r²SCAN molecular dynamics gives the recoil ejection of Re from the surface of clean (0001)-oriented rhenium surface (kick along the outward normal to the Re atom, which has 9 Re-Re bonds to the surface and is outermost, 0.79 nm² cell at 0 K, one trajectory after a recoil of 11.34 eV) a highest force resisting the escape of Re from the surface of 3.94 eV/Å, a height of the Re atom above its initial position when the force peaks of 0.62 angstrom, an off-normal flight angle at the point of Re escape of 1 degrees, a lateral translational energy of Re upon detachment from the surface of 0.00 eV, a slab kinetic energy as the Re atom clears the surface of 0.24 eV and a largest displacement of any substrate atom when the rhenium atom breaks free of the surface of 0.13 angstrom.